Simulation summary

At the r2SCAN ΔSCF on r2SCAN+rVV10 geometries level, a C atom (bonded to 3 H and C; one of 4 alike) of intact adsorbed SiH3(NiPr2) on Ru(0001), with a quarter layer of O in hcp hollows (2×2) (coverage 0.99 per nm²) (remark: not checked against measurements; at best metastable, as a reacted form is lower; the hole is probably overscreened in this small cell) shows a work-function-corrected C 1s BE shift (adsorbate-free surface Φ added) relative to C bonded to 3 H and C in gas-phase SiH3(NiPr2) of -0.77 eV and a final-state contribution to the C 1s core-level shift relative to C bonded to 3 H and C in gas-phase SiH3(NiPr2) after adding the work function of the adsorbate-free surface of -1.58 eV.